Computed values

Q: What does MS-B86bl give for yttrium disilicide (YSi2) [P6/mmm]?
A: The density of states within about 0.4 eV of the Fermi level is 0.525 states/eV per atom.